[DD-r2SCAN] 4H-SiC (P63mc), Si on C's site next to interstitial H, on the hexagonal site of C, net spin 1 μB at charge 0 and 0 μB at charge -1, in a metastable form at charge -1 (remark: one charge is never the lowest (negative U); such values missed their lab check): vertical emission energy for recombination of a conduction band electron with the defect in charge state 0 = 0.72 eV, E_opt (vertical), electron photoionization to the conduction band from charge -1 = 2.42 eV, vertical emission energy for radiative capture of a hole by the defect in charge state -1 = 1.08 eV, vertical valence-band-to-defect transition energy, initial charge 0 = 2.79 eV
[HISS] C-type Y2O3, V_Y, on Y bonded to 6 O at 2.28 Å on average, magnetization 2 μB per cell at charge +1 and 1 μB per cell at charge 0 (remark: such values missed their lab check): vertical emission energy for recombination of a conduction band electron with the defect in charge state +1 = 3.45 eV, E_opt (vertical), electron photoionization to the conduction band from charge 0 = 6.26 eV